Simulation summary

| compound | space group | case | functional | remark | result | observed |
|---|---|---|---|---|---|---|
| Hg3ZnSe2Te2 | R3m, rhombohedral | neutral Hg vacancy defect (VHg) (site 3 of 3), 32-atom cell, chemical potentials of the pure elements | r²SCAN | doubtful | defect formation energy 1.14 eV | - |
| La4Ni3Pb4 | R3, rhombohedral | neutral Ni-on-Pb antisite defect (NiPb) (7-fold site), 33-site supercell | PBEsol+DMFT | - | largest lasting moment of a d shell in the paramagnet 0.105 μB; largest instantaneous moment of a d shell 1.016 μB | - |
| θ-Al2Cu | I4/mcm | - | vdW-DF2 | - | density of states within about 0.4 eV of the Fermi level 0.334 states/eV per atom | - |
| Ba2AgO4 (001) | I4/mmm, tetragonal | 12.9 Å thin film | optB86b-vdW | doubtful: it includes the strain energy of another functional's geometry | surface energy 0.63 J/m2 | - |
| Ga5Al2N5P2 | P1, triclinic | neutral Al vacancy defect (VAl) (4-fold site), 28-atom cell, chemical potentials of the pure elements | HSE06 | doubtful: it includes the strain energy of another functional's geometry | defect formation energy 5.00 eV | - |
| MnFeCo4Ni8 | Cm, monoclinic | - | PET-OMat-S (machine-learned potential) | - | volume 10.9 Å³/atom | - |
| La4AsTe7 | P-4m2, tetragonal | neutral Te vacancy defect (VTe) (site 3 of 5), 24-site supercell | PBEsol | doubtful | density of states within about 0.4 eV of the Fermi level 0.179 states/eV per atom | - |
| Ti3NbGe8 | C222 | neutral Ge-on-Ti antisite (site 1 of 2), 24-atom cell, from the pure elements | PET-OMAD-S (machine-learned potential) | - | defect formation energy 3.86 eV | - |
| Lu3BiO3 | C2/m, monoclinic | Sn atom occupying a Bi lattice site (SnBi), 1-in-4 replacement | PBEsol | - | density of states within about 0.4 eV of the Fermi level 0.081 states/eV per atom | - |
| La2IrNi4Sb3 | P-4m2 | neutral Ni vacancy (site 1 of 3), 30-atom cell, from the pure elements | HSE06 | doubtful: it includes the strain energy of another functional's geometry | defect formation energy 0.54 eV | - |
| Nb8Fe (010) | Fmmm, orthorhombic | 19.4 Å thin film | HSE06 | - | work function 3.88 eV | - |
| BaMg2Bi2 (101) | I4/mmm, tetragonal | 8.8 Å thin film | PBEsol | - | surface energy 0.50 J/m2 | - |
| Nb2MnSi2 (100) | P4/mbm, tetragonal | 6.3 Å thin film | HISS | not the ground state; doubtful: it includes the strain energy of another functional's geometry | surface energy 2.71 J/m2 | - |
| BaLaSb | I4/mmm, tetragonal | neutral H interstitial (H_{i}), 30-site supercell | r2SCAN+SOC | - | density of states within about 0.4 eV of the Fermi level 1.010 states/eV per atom | - |
| TaNb3C2 (100) | Pmn21, orthorhombic | 4.6 Å thin film | r²SCAN | - | surface energy 3.20 J/m2 | - |
| Sr2AlO4 | I4/mmm | - | r²SCAN | - | theoretical band gap 0.00 eV | - |
| Ca2GeS4 (010) | Fddd, orthorhombic | 12.1 Å thin film | HSE06 | - | theoretical band gap 3.29 eV | - |
| V2Mo3Cr4 (10-10) | P-3m1, trigonal | 7.3 Å thin film | HSEsol | - | density of states within about 0.2 eV of the Fermi level 0.596 states/eV per atom | - |
| BaCaSn (001) | Pnma, orthorhombic | 19.1 Å thin film | optPBE-vdW | doubtful: it includes the strain energy of another functional's geometry | surface energy 0.63 J/m2 | - |
| YNi11Si | C2/m, monoclinic | neutral Y-on-Ni antisite defect (YNi) (next to 12 Ni, 1 Si and 1 Y), 26-site supercell | r²SCAN | - | mean outward shift of the defect site's first shell of neighbours 0.142 Å; largest shift of a host atom 0.599 Å | - |
| W3MoS3Te5 | P1, triclinic | neutral Te vacancy defect (VTe) (site 3 of 5), 24-site supercell | HSE06 | - | theoretical widest gap near the Fermi level 0.214 eV; theoretical gap between filled and empty levels 0.214 eV | - |
| tellurium | P212121, orthorhombic | - | HISS+SOC | - | theoretical smallest direct gap 0.953 eV | Te (P3121): band gap 0.34 eV (300 K) |
| fergusonite lutetium orthotantalate | C2/c, monoclinic | Hf atom occupying a Lu lattice site (HfLu), 1-in-4 replacement | DD-RSH-CAM | - | theoretical widest gap near the Fermi level 4.127 eV; theoretical gap between filled and empty levels 2.252 eV; net spin moment of the cell 1 μB; largest spin moment on one atom 0.724 μB | - |
| Hf6O | P-31m | neutral O vacancy, 28-atom cell | r²SCAN | - | density of states within about 0.4 eV of the Fermi level 0.621 states/eV per atom | - |
| Sc5RhAg4 | P4/mmm | (101) surface, 13.0 Å film | HSE06 | - | theoretical band gap 0.00 eV | - |
| YB4 | P4/mbm | Al substituting for B (site 1 of 3), 1 in 32 | PBEsol | - | density of states within about 0.4 eV of the Fermi level 0.127 states/eV per atom | - |
| BaCoF6 | R-3m, rhombohedral | neutral Co vacancy defect (VCo), 32-atom cell, chemical potentials of the pure elements | PBEsol | - | defect formation energy 11.16 eV | - |
| TiNb2 | I4/mmm, tetragonal | Ta atom occupying a Ti lattice site (TaTi), 1-in-9 replacement | r²SCAN | - | lattice constant a 3.305 Å; lattice constant c 9.739 Å; mean distance from the doped site to its 14 nearest neighbours 3.042 Å; change in volume per atom 0.190 % | - |
| LuSeO3F | P21/m | (010) surface, 13.8 Å film | PBEsol | doubtful: the cells may differ in a second way, such as a distortion that only some of them made, so their differences needn't come from the stated change | electron affinity 3.07 eV | - |
| Hf3Ir2RhAl3 | P-62m | - | LDA | doubtful: it includes the strain energy of another functional's geometry | energy of formation -0.92 eV/atom | - |
| 1T-titanium(IV) telluride | - | Zn atom occupying a Ti lattice site (ZnTi), 1-in-9 replacement | LDA | - | density of states within about 0.4 eV of the Fermi level 0.512 states/eV per atom | - |
| Ta3Al | Cmcm | - | r²SCAN | - | energy of formation -0.19 eV/atom | Ta3Al (phase not stated): formation enthalpy -37.2 kJ/mol (298 K, Knudsen effusion mass spectrometry) |